Simulation summary

At the DLPNO-CCSD(T)/CBS//B3LYP-D4 plus ωB97M-V/SMD solvation level, Ga-P bond breaking by acid hydrolysis (H3O⁺, aqueous) in the Ga(OH)2(H2O)-PH2 cluster model of GaP (1 further explicit water, etchant at 1 mol/L, hydrolysis) (remark: this method missed its lab check; the change with temperature is unreliable; the metal has fewer neighbors than in many solids, so may react far more easily than its film; the metal may hold too few waters; with so few waters the separated reactants lie too high, so the etchant seems too reactive; ωB97M-V's barriers on metals are below measured ones) shows a log10 of the per-bond transition state theory rate in s⁻¹ at 80 °C in 1 M etchant of 3.7 and a log10 of the per-bond transition state theory rate in s⁻¹ at 160 °C in 1 M etchant of 5.5.
According to r²SCAN-D4/SMD//B3LYP-D4, HF2⁻ attack on Si(SiH3)(OH)2-H (a cluster representing silicon) with Si–H cleavage in water (explicit solvation by 3 further H2O, 1 mol dm⁻³ etchant, by an associative mechanism) (remark: this method missed its lab check; the change with temperature is unreliable) has a log10 of the per-bond transition state theory rate in s⁻¹ at 80 °C in 1 M etchant of 5.1.